Simulation summary

SrPdAg in Imma
functional: hybrid DFT (HSE06)
θ_D from elastic constants: 214.4 K

SnGe4Si in Cm
functional: MACE-MPA-0 (machine-learned potential)
θ_D from elastic constants: 293.9 K

VZnO3 in P-1
functional: DFT (PBEsol)
θ_D from elastic constants: 346.6 K

Sn4Ag in Ccce
functional: DFT (r2SCAN)
θ_D from elastic constants: 139.8 K

Sn2CuLa8 in P-1
functional: DFT (r2SCAN)
θ_D from elastic constants: 148.8 K

Y4Ni3PdAs4 in Pmm2
functional: SevenNet-l3i5 (machine-learned potential)
θ_D from elastic constants: 297.9 K

TlKMg2Cs2Te4 in Cm
functional: PET-OMAD-S (machine-learned potential)
θ_D from elastic constants: 116.0 K

InCu2LaO4 in P-3m1
functional: DFT (PBEsol)
θ_D from elastic constants: 267.8 K

Si2GeO6 in Cm
functional: DFT (r2SCAN)
θ_D from elastic constants: 866.4 K

TiV3Ru2Si4 in Amm2
functional: PET-OMat-S (machine-learned potential)
θ_D from elastic constants: 560.8 K

In2MgSeSTe2 in P1
functional: DFT (r2SCAN)
θ_D from elastic constants: 186.2 K

CuYP in P-6m2
functional: DFT (PBEsol)
θ_D from elastic constants: 477.5 K

Ti5Al in Cmmm
functional: DFT (PBEsol)
θ_D from elastic constants: 437.1 K

TlRbI2 in R-3m
functional: DFT (PBEsol)
remark: doubtful: it relaxed to a cell whose proportions differ from the given one's by over 8%
θ_D from elastic constants: 102.0 K

PbSnBeMgP4 in I-4
functional: SevenNet-0 (machine-learned potential)
θ_D from elastic constants: 215.5 K

PtNiSi2 in Pmn2_1
functional: hybrid DFT (HSE06)
θ_D from elastic constants: 409.3 K